First-principles data

ordered K0.5Na1.5Ag4S3 (space group Cm) was studied in PBEsol, where its mixing energy relative to K2Ag4S3 and Na2Ag4S3 in the C2/m structure equals 3.102 meV atom⁻¹.